Computed values

SevenNet-0 (machine-learned potential) predicts that Ti4CuGaC2 [P-6m2] has a lowest optical phonon at the zone centre (negative if imaginary) of 74.15 cm⁻¹.
DFT-PBEsol predicts that TaCo2Al [Fm-3m] (-1.5% biaxial strain in the (001) plane) has a lowest optical phonon at the zone centre (negative if imaginary) of 199.1 cm⁻¹.
PET-OMAD-S (machine-learned potential) gives TiPdAu [I4mm] (-1% biaxial strain in the (110) plane) a lowest optical phonon at the zone centre (negative if imaginary) of 134.7 cm⁻¹.
DFT-HSE06 predicts that La2PtAu [R-3m] has a lowest optical phonon at the zone centre (negative if imaginary) of 69.11 cm⁻¹.
vdW-DF3-opt1 gives Mg3HgO4 [P-43m] a lowest optical phonon at the zone centre (negative if imaginary) of 92.22 cm⁻¹.
HSE06+D3 gives t-elemental selenium (-2.25% biaxial strain in the (10-10) plane, other dimensions held) a lowest optical phonon at the zone centre (negative if imaginary) of 95.08 cm⁻¹.
DFT-r2SCAN gives pyrite-type SiN2 (+1.2% biaxial strain in the (001) plane) a lowest optical phonon at the zone centre (negative if imaginary) of 407.3 cm⁻¹, a mean electronic relative permittivity of 5.261 and a long-wavelength refractive index (mean over directions) of 2.294.
HSE06+D3(BJ) gives germanium monotelluride [Cmc2_1] (on the lattice of SiTe) a lowest optical phonon at the zone centre (negative if imaginary) of 53.48 cm⁻¹.
DFT-PBEsol gives RuCoNiAl3 [P3m1] a lowest optical phonon at the zone centre (negative if imaginary) of 189.8 cm⁻¹, a resistivity from phonons at 300 K (in the basal plane) of 8.936 μΩ cm, a resistivity from phonons at 300 K (along c) of 8.239 μΩ cm, an electron-phonon coupling constant λ of 0.160 and an electrons' mean free path at 300 K of 23.46 nm.
DFT-PBEsol predicts that tungsten digermanide [I4/mmm] (+0.5% uniaxial strain along [110]) has a lowest optical phonon at the zone centre (negative if imaginary) of 166.4 cm⁻¹.
PET-OMat-S+D3(BJ) (machine-learned potential) gives BFCl2 [Cmcm] (at 3 GPa) a lowest optical phonon at the zone centre (negative if imaginary) of 46.65 cm⁻¹.
DFT-PBEsol predicts that NiCu8 [I4/mmm] has a lowest optical phonon at the zone centre (negative if imaginary) of 155.2 cm⁻¹.
DFT-PBEsol gives vacancy-ordered double perovskite cesium hexabromozirconate [Fm-3m] a lowest optical phonon at the zone centre (negative if imaginary) of 28.18 cm⁻¹, a mean electronic relative permittivity of 3.637, a long-wavelength refractive index (mean over directions) of 1.907 and a birefringence (extraordinary less ordinary index) of 0.000.
vdW-DF2 predicts that Cd3HgSe2Te2 [P3m1] has a lowest optical phonon at the zone centre (negative if imaginary) of 15.14 cm⁻¹.
PET-OMat-S (machine-learned potential) predicts that TiCuAl2 [P4/mmm] (on the lattice of ScCuAl2) has a lowest optical phonon at the zone centre (negative if imaginary) of 103.3 cm⁻¹.
DFT-r2SCAN gives aluminum orthophosphate [P2_1] (+1.2% biaxial strain in the (001) plane) a lowest optical phonon at the zone centre (negative if imaginary) of 35.81 cm⁻¹.
PET-MAD-S 1.6+D3(BJ) (machine-learned potential) gives sulfur(IV) oxide [P1] (at 1 GPa) a lowest optical phonon at the zone centre (negative if imaginary) of 69.70 cm⁻¹.
SevenNet-l3i5 (machine-learned potential) predicts that KAgAlF6 [C2] (remark: doubtful) has a lowest optical phonon at the zone centre (negative if imaginary) of 62.09 cm⁻¹.
DFT-r2SCAN predicts that monoclinic hafnium dioxide [P2_1/c] (at 2 GPa) has a lowest optical phonon at the zone centre (negative if imaginary) of 120.4 cm⁻¹, a mean lattice thermal conductivity at 300 K of 13.50 W/(m K) and a mean lattice thermal conductivity at 300 K with a single isotope of each element of 13.56 W/(m K). Experiment gives HfO2 (monoclinic, P21/c) at ambient pressure a thermal conductivity of 1.14 W/(m K).
PET-OMat-S (machine-learned potential) predicts that Ag2In2Se3S [Pm] (+2% uniaxial strain along [010]) has a lowest optical phonon at the zone centre (negative if imaginary) of 21.66 cm⁻¹.
DFT-PBEsol predicts that V2Pd [P4/nmm] (at 4 GPa) has a lowest optical phonon at the zone centre (negative if imaginary) of 93.10 cm⁻¹.
DFT-r2SCAN gives YFe2Ga2C [P4/mmm] a lowest optical phonon at the zone centre (negative if imaginary) of 133.9 cm⁻¹.
PET-OMat-S (machine-learned potential) gives NbPtAg4 [F-43m] (on the lattice of NbPtCu4) a lowest optical phonon at the zone centre (negative if imaginary) of -63.05 cm⁻¹.
r²SCAN+D3(BJ)-ATM gives YSeO3F [P2_1/m] a lowest optical phonon at the zone centre (negative if imaginary) of 48.87 cm⁻¹, a mean electronic relative permittivity of 2.830 and a long-wavelength refractive index (mean over directions) of 1.682.
HISS predicts that molybdenum mononitride [P6_3/mmc] has a lowest optical phonon at the zone centre (negative if imaginary) of 132.3 cm⁻¹.
DFT-PBEsol predicts that ZrSi2C3 [Imm2] (on the lattice of TiSi2C3) has a lowest optical phonon at the zone centre (negative if imaginary) of 154.8 cm⁻¹.
MACE-MPA-0 (machine-learned potential) gives Ga5Al2SbAs6 [R3m] a lowest optical phonon at the zone centre (negative if imaginary) of 29.40 cm⁻¹.
DFT-HSE06 predicts that Hf2V3Pt [R-3m] (-0.75% uniaxial strain along [0001]) has a lowest optical phonon at the zone centre (negative if imaginary) of 114.4 cm⁻¹.
PET-OMat-S (machine-learned potential) predicts that cubic MnZrF6 [Fm-3m] has a lowest optical phonon at the zone centre (negative if imaginary) of 22.11 cm⁻¹.
MACE-MPA-0 (machine-learned potential) predicts that B19 MoIr [Pmma] (-1% uniaxial strain along [001]) has a lowest optical phonon at the zone centre (negative if imaginary) of 104.5 cm⁻¹.
SG4 gives L12 Mg3In [Pm-3m] a lowest optical phonon at the zone centre (negative if imaginary) of 129.9 cm⁻¹.
DFT-PBEsol gives Pt7Sb [Fm-3m] a lowest optical phonon at the zone centre (negative if imaginary) of 37.90 cm⁻¹.